DFT results

With rev-vdW-DF2, we obtain for adsorbed SiClI2 on the Mo–Si-terminated t-MoSi2(110) surface (t = tetragonal) a shortest bond from adsorbate Si to surface Mo of 2.47 Å, a shortest bond from adsorbate Si to surface Si of 2.83 Å, a shortest bond from adsorbate I to surface Mo of 2.86 Å, a Cl-Si bond length within the adsorbate of 2.09 Å and a longest Si-I bond length within the adsorbate of 2.85 Å.